Calculated properties

With PBE0-D3(BJ), we obtain for the gas-phase reaction BMe2(OiPr) → BMe2(OH) + propene a magnitude of the transition state's imaginary frequency of 1442 cm-1, a C-H distance in the transition state (breaking bond) of 1.290 Å, a O-C distance in the transition state (breaking bond) of 2.095 Å and a O-H distance in the transition state (forming bond) of 1.365 Å. Calculations on layered hexagonal (held flat) Al0.67Sc0.33N with O on 12.5% of the anion sites and compensating vacancies on 4.17% of the cation sites (stress-free, one quasi-random Al30Sc16N42O6 cell) with HSE06 on r2SCAN+rVV10 geometries (remark: this method missed its lab check) yield a calculated band gap (counting any defect levels) of 3.1 eV. Calculations on an ordered monolayer of the thiol C11H24OS (R-SH → RS* + ½ H2, R = 11-hydroxyundecyl) on bare Mo(110) (4.77 molecules per nm², 1 per cell) with r2SCAN+rVV10 on rev-vdW-DF2 geometries (remark: not checked against measurements) yield a reaction energy per molecule (from the uncoated surface and the gas, negative if favourable) of -3.56 eV and a work function of the uncoated surface of 4.76 eV. With r2SCAN on r2SCAN+rVV10 geometries, we obtain for a surface Si atom (bonded to O and 2 C, and to O of the adsorbate; 1.2 Å below the adsorbate-free surface's top heavy atom) beside reacted O3 (turned into CH3O3 (with CH3 from the slab, on Si)) on α-cristobalite SiO<sub>2</sub> (101) with a trimethylsiloxy grafting density of 2.4 nm⁻² and a surface OH density of 2.4 nm⁻² (coverage 0.61 per nm²) (remark: one of several forms of this termination; other products may be lower) a Bader charge of Si (ground state) of 2.99 e and a Bader charge of Si (with the core hole, counting its charge) of 2.54 e.